DFT results

At the r2SCAN with HSE06 band edges level, the ruthenium interstitial (Ru(i)) in luzonite Ga0.75Al0.25As (P-43m, cubic) (atomically ordered alloy, growth limit most favourable to defect formation, ruthenium chemical potential of -0.6 eV measured from the element) (remark: a lower state may be missing; an unsure finite-size correction; not checked against measurements) shows a defect formation energy of the +3 charge state for EF at the valence band edge of 3.07 eV.
According to r2SCAN+rVV10 with HSE06 band edges, an aluminum-on-antimony substitution (Al(Sb)) in stibnite antimony trisulfide (Pnma, orthorhombic) (4c site, 5 S neighbors at an average distance of 2.70 Å, Δμ_Al = 0 eV and Δμ_Sb = 0 eV relative to the pure elements) (remark: a lower state may be missing; not checked against measurements) has a defect formation energy of the 0 charge state for EF at the valence band edge of -1.73 eV, a defect formation energy of the -1 charge state for EF at the valence band edge of -0.01 eV, a defect formation energy of the -2 charge state for EF at the valence band edge of 1.33 eV and a defect formation energy E^f for a mid-gap Fermi level of -1.73 eV.
According to r2SCAN with HSE06 band edges, an iron-on-lithium substitution (Fe(Li)) in ferroelectric lithium niobate (at the chemical-potential limit giving the lowest formation energy, Δμ(Fe) = 0 eV, Δμ(Li) = -2.33 eV (elemental references)) (remark: not checked against measurements) has a defect formation energy of the +6 charge state for EF at the valence band edge of -10.94 eV, a defect formation energy of the +4 charge state for EF at the valence band edge of -9.86 eV, a defect formation energy of the +3 charge state for EF at the valence band edge of -8.29 eV, a defect formation energy of the +2 charge state for EF at the valence band edge of -6.80 eV, a defect formation energy of the +1 charge state for EF at the valence band edge of -3.48 eV and a defect formation energy of the 0 charge state for EF at the valence band edge of 0.80 eV.
According to r2SCAN with HSE06 band edges, Ca on Mg's site in MgZn7Se8 (F-43m) (an ordered alloy, in the growth that favours it most, with chemical potentials relative to the elements of -4.59 eV for Ca and -2.91 eV for Mg) (remark: not checked against measurements) has a defect formation energy of the +2 charge state for EF at the valence band edge of 1.65 eV, a defect formation energy of the 0 charge state for EF at the valence band edge of 1.31 eV and a defect formation energy E^f for a mid-gap Fermi level of 1.31 eV.
According to r2SCAN with HSE06 band edges + a hydrogenic model with r2SCAN's band mass, an aluminum-on-strontium substitution (Al(Sr)) in Aurivillius-phase strontium bismuth tantalate (Cmc21, orthorhombic) (at the chemical-potential limit giving the lowest formation energy, Δμ(Al) = -4.91 eV, Δμ(Sr) = -5.01 eV (elemental references)) (remark: not checked against measurements) has a defect formation energy of the 0 charge state for EF at the valence band edge of 3.64 eV.
According to r2SCAN+rVV10 with HSE06 band edges + a hydrogenic model with r2SCAN's band mass, a sodium-on-bismuth substitution (Na(Bi)) in tellurobismuthite (bismuth telluride) (at the chemical-potential limit giving the lowest formation energy, Δμ(Na) = -1.89 eV, Δμ(Bi) = -0.67 eV (elemental references)) (remark: not checked against measurements) has a defect formation energy of the 0 charge state for EF at the valence band edge of 1.24 eV and a defect formation energy of the -1 charge state for EF at the valence band edge of 1.24 eV.
According to r2SCAN with HSE06 band edges, a zinc-on-aluminum substitution (Zn(Al)) in ordered Ga0.75Al0.25P (P-43m, cubic) (atomically ordered alloy, growth limit most favourable to defect formation, zinc and aluminum chemical potentials of -0.2 and -1.1 eV, respectively, measured from the elements) (remark: not checked against measurements) has a defect formation energy of the -1 charge state for EF at the valence band edge of 1.08 eV and a defect formation energy E^f for a mid-gap Fermi level of -0.06 eV.
According to r2SCAN with HSE06 band edges, a rhodium-on-zinc substitution (Rh(Zn)) in ordered Mg0.5Zn0.5O (Pmc21, orthorhombic) (atomically ordered alloy, growth limit most favourable to defect formation, rhodium and zinc chemical potentials of 0 and -1.69 eV, respectively, measured from the elements) (remark: the host itself is unstable; the chemical potentials are unsure; not checked against measurements) has a defect formation energy of the +1 charge state for EF at the valence band edge of 0.07 eV, a defect formation energy of the 0 charge state for EF at the valence band edge of 2.20 eV, a defect formation energy of the -1 charge state for EF at the valence band edge of 6.22 eV and a defect formation energy E^f for a mid-gap Fermi level of 2.00 eV.
According to r2SCAN+rVV10 with HSE06 band edges + a hydrogenic model with r2SCAN's band mass, a tellurium-on-antimony substitution (Te(Sb)) in ordered Ga0.5Al0.5Sb (P-4m2, tetragonal) (atomically ordered alloy, growth limit most favourable to defect formation, tellurium and antimony chemical potentials of -0.84 and -0.41 eV, respectively, measured from the elements) (remark: not checked against measurements) has a defect formation energy of the 0 charge state for EF at the valence band edge of 0.86 eV.
At the r2SCAN with HSE06 band edges level, a tantalum-on-hafnium substitution (Ta(Hf)) in ordered Hf0.5Zr0.5O2 (P21, monoclinic) (atomically ordered alloy, growth limit most favourable to defect formation, tantalum and hafnium chemical potentials of -0.09 and -2.83 eV, respectively, measured from the elements) (remark: not checked against measurements) shows a defect formation energy of the -4 charge state for EF at the valence band edge of 20.90 eV.
At the r2SCAN with HSE06 band edges level, a strontium-on-gallium substitution (Sr(Ga)) in ordered Ga0.25Al0.75P (P-43m, cubic) (atomically ordered alloy, growth limit most favourable to defect formation, strontium and gallium chemical potentials of -2.39 and -0.81 eV, respectively, measured from the elements) (remark: not converged with the cell's size; the defect may not keep this charge in a larger cell; not checked against measurements) shows a defect formation energy of the +2 charge state for EF at the valence band edge of 3.39 eV.
At the r2SCAN with HSE06 band edges level, an iridium-on-aluminum substitution (Ir(Al)) in ordered Ga0.125Al0.875N (Cm, monoclinic) (ordered alloy, 4b site with 4 N nearest neighbors at an average distance of 1.89 Å, under the growth conditions most favorable for the defect, Δμ_Ir = -0.98 eV and Δμ_Al = -2.23 eV relative to the elemental phases) (remark: an unsure finite-size correction; not checked against measurements) shows a defect formation energy of the +3 charge state for EF at the valence band edge of 2.76 eV, a defect formation energy of the -3 charge state for EF at the valence band edge of 19.21 eV and a defect formation energy of the -4 charge state for EF at the valence band edge of 24.82 eV.